Simulation summary

Formula; Case; Functional; Remark; net growth per cycle of cobalt at a deposition temperature of 200 °C [atoms/nm²]; net growth per cycle of silicon at a deposition temperature of 200 °C [atoms/nm²]
thermal ALD of CoSi2 on Si-terminated CoSi2(111) from Co(acac)2, then SiH2Cl2; doses: 10 Pa for 2 s then 100 Pa for 10 s, with 5 s purges, acac: acetylacetonate; a mean-field microkinetic model on rev-vdW-DF2 (worse than guessing on published processes); "this model missed its lab check; growth from the precursor alone may be false; the model has no sink for the precursor's carbon, so any that stays limits growth; saturation is unsure, as dense layers rebuild the surface; no growth of CoSi2, with solid SiO2 favoured; that may be false, as this functional puts deposition too far uphill; not yet steady"; 0.00; 0.011